Q: What does AM05 give for neutral antisite Al on the Sc sublattice (site 2 of 2) in rhombohedral ordered Sc0.6Al0.4N in R-3m, No. 166 (40-atom supercell, referenced to the pure elements) (remark: doubtful: it includes the strain energy of another functional's geometry)?
A: The formation energy E_f is 2.1 eV.

Task: estimate the MACE-MPA-0 (machine-learned potential) result for a neutral Al-site vacancy (site 4 of 8) in orthorhombic Ti3TaAl8 in Imm2, No. 44 (24-atom supercell, referenced to the pure elements).
Answer: formation energy E_f 2.3 eV

Task: estimate the MACE-MPA-0 (machine-learned potential) result for a neutral Y-site vacancy in Mg2Y Laves phase (in the yttrium-rich limit, using a cell of 36 atoms).
Answer: formation energy E_f 1.8 eV

Task: estimate the LDA result for a neutral O-site vacancy in α-cristobalite SiO2 in P41212, No. 92 (in the silicon-rich limit, using a cell of 24 atoms) (remark: doubtful: the cell isn't fully relaxed).
Answer: formation energy E_f 0.9 eV

Task: estimate the PBE result for a neutral S-site vacancy in galena (PbS) (in the lead-rich limit, using a cell of 32 atoms).
Answer: formation energy E_f 0.9 eV

Q: What does PBE+D3(BJ) give for a neutral Te-on-S antisite in Mo2SSe2Te in P3m1 (under +1.6% of biaxial strain in the (0001) plane, 24-atom cell, from the pure elements)?
A: The formation energy E_f is 0.9 eV.

Q: What does r2SCAN+D3(BJ) give for a neutral Zn-site vacancy in rhombohedral ordered Mg0.5Zn0.5O in R-3m, No. 166 (28-atom supercell, referenced to the pure elements) (remark: doubtful: it includes the strain energy of another functional's geometry)?
A: The formation energy E_f is 5.7 eV.

Task: estimate the rSCAN result for a neutral N interstitial in chalcopyrite MgSiN2 in I-42d (32-atom cell, from the pure elements) (remark: doubtful: it includes the strain energy of another functional's geometry).
Answer: formation energy E_f 4.2 eV

Q: What does r2SCAN give for a neutral Se vacancy in Cu3Se2 in Cm (30-atom cell, Cu-rich) (remark: doubtful: it includes the strain energy of another functional's geometry)?
A: The formation energy E_f is 1.7 eV.

Task: estimate the PBE result for a neutral Te vacancy in Cd4S2SeTe in R3m (32-atom cell, from the pure elements) (remark: doubtful: it includes the strain energy of another functional's geometry).
Answer: formation energy E_f 1.1 eV

Task: estimate the PBE result for a neutral N-site vacancy (next to 4 Ge) in rhombohedral ordered Ge2.5Si0.5N4 in R-3m, No. 166 (28-atom supercell, referenced to the pure elements).
Answer: formation energy E_f 2.3 eV

Q: What does PBEsol give for a neutral Zn interstitial in Be3ZnO3Se in Pm (32-atom cell, from the pure elements)?
A: The formation energy E_f is 1.9 eV.

Task: estimate the rVV10 result for a neutral W vacancy in NbWSe4 in P-6m2 (24-atom cell, from the pure elements).
Answer: formation energy E_f 3.9 eV

Q: What does MACE-MPA-0 (machine-learned potential) give for a neutral C-site vacancy (next to 1 Si and 3 W) in hexagonal WSiC2 in P63mc, No. 186 (32-atom supercell, referenced to the pure elements)?
A: The formation energy E_f is 0.2 eV.

Task: estimate the PBEsol result for a neutral La-site vacancy in A-type La2O3 (30-atom supercell at +1.5% equibiaxial strain parallel to (0001), La-rich growth conditions).
Answer: formation energy E_f 12.5 eV

Q: What does SevenNet-0 (machine-learned potential) give for a neutral Sn-site vacancy (next to 3 Ge and 1 Sn) in trigonal Sn3GeSi2 in P3m1, No. 156 (24-atom supercell, referenced to the pure elements)?
A: The formation energy E_f is 1.5 eV.

Task: estimate the SevenNet-0+D3(BJ) (machine-learned potential) result for a neutral Al-site vacancy (next to 1 N and 3 O) in rhombohedral Al3NO3 in R-3m, No. 166 (28-atom supercell, referenced to the pure elements).
Answer: formation energy E_f 9.8 eV

Q: What does MACE-MPA-0 (machine-learned potential) give for a neutral native Al interstitial in trigonal PdNiAl3 in P3m1, No. 156 (30-atom supercell, referenced to the pure elements)?
A: The formation energy E_f is 0.4 eV.

Task: estimate the LDA result for a neutral F interstitial in tetragonal ordered MgTe0.5S0.5 in P-4m2, No. 115 (32-atom supercell, referenced to the pure elements) (remark: doubtful: it includes the strain energy of another functional's geometry).
Answer: formation energy E_f -3.7 eV

Task: estimate the PBEsol result for a neutral Sb-on-In antisite (next to 2 P and 2 Sb) in In4PSb3 in P-4m2 (32-atom cell, from the pure elements).
Answer: formation energy E_f 1.4 eV

Q: What does PBEsol give for a neutral Mo-site vacancy in trigonal TaMoN2 in P-3m1, No. 164 (36-atom supercell, referenced to the pure elements)?
A: The formation energy E_f is 1.3 eV.

Task: estimate the PBE+D3(BJ) result for a neutral Se-site vacancy (site 2 of 6) in monoclinic HfZr3S2Se6 in Pm, No. 6 (24-atom supercell, referenced to the pure elements) (remark: doubtful).
Answer: formation energy E_f 3.4 eV

Q: What does r2SCAN+D3(BJ) give for a neutral S-site vacancy (site 1 of 3) in a sheet of ordered HfS1.5Se0.5 (36-atom supercell, referenced to the pure elements) (remark: doubtful: it includes the strain energy of another functional's geometry)?
A: The formation energy E_f is 4.3 eV.

Task: estimate the MACE-MPA-0 (machine-learned potential) result for a neutral Te-site vacancy (site 2 of 3) in trigonal Hf4S2Se3Te3 in P3m1, No. 156 (36-atom supercell, referenced to the pure elements) (remark: doubtful: it includes the strain energy of another functional's geometry).
Answer: formation energy E_f 2.0 eV